Simulation summary

BaCuSi [P213]; rev-vdW-DF2; formation energy from the elements -0.35 eV/atom
Hf4N5 [I4/m]; DFT (r2SCAN); formation energy from the elements -1.85 eV/atom
Ag₂HgSiSe₄ [I4̄2m]; DFT (r2SCAN); formation energy from the elements -0.32 eV/atom
Y₆IrSe₅ [C2/m]; r2SCAN+rVV10; formation energy from the elements -1.90 eV/atom
YCu₃O₄ [Pm3̄n]; DFT (r2SCAN); formation energy from the elements -1.62 eV/atom
Ba₂HfTiO₆ [P4mm]; hybrid DFT (HSE06); formation energy from the elements -3.34 eV/atom
In₂AlP₃ [I4̄m2]; r2SCAN+rVV10; formation energy from the elements -0.46 eV/atom
C49 titanium disilicide [Cmcm]; DFT (r2SCAN); formation energy from the elements -0.55 eV/atom [lab value: TiSi2 (orthorhombic, Fddd): formation enthalpy = -42.9 kcal/mol]
SrMg₂Ga₂N₄ [Cm]; r2SCAN+rVV10; formation energy from the elements -0.88 eV/atom
InTa₃O₉ [P2₁/m]; DFT (r2SCAN); formation energy from the elements -2.82 eV/atom
HgZn3Se4 [Pmn21]; r2SCAN+rVV10; formation energy from the elements -0.67 eV/atom
Ga₇AlP₈ [F4̄3m]; hybrid DFT (HSE06); formation energy from the elements -0.55 eV/atom